DFT results

At the r2SCAN+D3(BJ) level, an isolated sheet of monoclinic Bi₂Sb₂STe₅ (Pm, No. 6) (N = 3 layers) shows a calculated band gap of 0.47 eV.
According to PBE, tetragonal HfO₂ (P4₂/nmc, No. 137) has a calculated band gap of 4.67 eV. In experiments on HfO2 (amorphous), the band gap is 5.7 eV (electron energy loss spectroscopy).
At the PBE level, monoclinic ordered Mg₀.₅Zn₀.₅O (010) (C2/m, No. 12) (t_film = 6.1 Å) shows a calculated band gap of 1.04 eV. Measurements on Mg0.5Zn0.5O (alloy) find a band gap of 4.5 eV (film).
According to LDA, tetragonal ordered W₀.₅Mo₀.₅Si₂ (110) (P4/mmm, No. 123) (t_film = 6.8 Å) has a calculated band gap of 0.00 eV.